Simulation summary

crystal	symmetry	functional	remark	ΔE$_{mix}$ vs. P21/c TiS$_2$ and P21/c ZrS$_2$ [meV per atom]
Zr$_3$TiS$_8$	P1	HSE06	doubtful: it includes the strain energy of another functional's geometry	13.99
ZrTi$_3$S$_8$	P1	HSE06	doubtful: it includes the strain energy of another functional's geometry	15.02